Calculated properties

diamond-cubic Ge [Fd-3m], Se on Ge's site, neutral
functional: r²SCAN
remark: rough, as its electronic state depends on the k-points; sensitive to a small gap between the defect's levels
Se–Ge stretching force constant for the nearest Ge atom: 2.6 eV/Å²
Se–Ge stretching force constant for the 2nd to 4th nearest Ge atoms: 2.0 eV/Å²